HSE06 gives CaB$_{2}$HfO$_{6}$ [R-3c, no. 167] ((0001) biaxial strain, ε = -1.2%) a computed E$_{gap}$ of 7.0 eV.

HSE06 gives Sr₂OIBr [Ima2, No. 46] a computed lowest direct band-gap energy E$_{dir}$ of 4.700 eV.

GGA-PBEsol predicts that Ti$_{5}$NbC$_{3}$N$_{3}$ [P3m1, no. 156] (remark: without LO-TO splitting) has a maximum zone-center phonon frequency (no LO-TO splitting) of 695 cm⁻¹.

r²SCAN gives NaMgSbO$_{4}$ [I-4, no. 82] (at 20 GPa) (remark: without LO-TO splitting) a maximum zone-center phonon frequency (no LO-TO splitting) of 773 cm⁻¹.

BEEF-vdW gives ordered W$_{0.5}$Mo$_{0.5}$PtAl$_{2}$ [Pmmm, no. 47] a near-Fermi-level density of states (DOS, window half-width ≈ 0.2 eV) of 0.735 states/eV per atom.

GGA-PBEsol predicts that Ga2BP3 [I-4m2] has a computed lowest direct band-gap energy E$_{dir}$ of 0.567 eV.

HSE06 predicts that Hf$_{6}$CdAg$_{5}$ [Cmm2, no. 35] has a V/N of 20 Å3/atom.

vdW-DF-C09 predicts that MgNi [R-3m, no. 166] has a V/N of 14 Å3/atom.

r²SCAN predicts that Re$_{7}$Os [P-6m2, no. 187] has a near-Fermi-level density of states (DOS, window half-width ≈ 0.4 eV) of 0.759 states/eV per atom, a VRH shear modulus G of 196.3 GPa, a Hill-averaged Young's modulus of 506.5 GPa, a frequency of the highest optical mode at Γ in the computed cell of 206.4 cm⁻¹, a ΔE$_{mix}$ vs. P63/mmc Re and P63/mmc Os of -32.95 meV atom⁻¹ and a Poisson's ratio (Voigt–Reuss–Hill average) of 0.290.

GGA-PBEsol predicts that In$_{2}$Ge$_{2}$ScGaS$_{6}$ [C2, no. 5] has a lowest optical-branch frequency at the BZ center (negative for an imaginary mode) of -91.71 cm⁻¹.

SevenNet-l3i5 (machine-learned potential) gives LuSc$_{2}$Sn$_{3}$O$_{6}$ [C2/m, no. 12] a bulk elastic modulus of 113 GPa.

HISS predicts that ScSbMn$_{2}$O$_{6}$ [R3, no. 146] (remark: not the ground state) has a magnetization M of 1.0 Bohr magnetons per atom.

LDA predicts that Ti$_{2}$Mo$_{3}$WC$_{3}$ [P3m1, no. 156] has a V/N of 12 Å3/atom.

GGA-PBEsol gives Sr$_{2}$Hf$_{3}$O$_{8}$ [C2/m, no. 12] an average electron effective mass of 1.22 m₀.

MS1 gives Cs$_{3}$Sc$_{2}$AlSb$_{3}$H$_{3}$ [R3, no. 146] a V/N of 33 Å3/atom.

r²SCAN+SOC gives Mg$_{4}$PtCuGe$_{2}$ [P-6m2, no. 187] a V/N of 18 Å3/atom.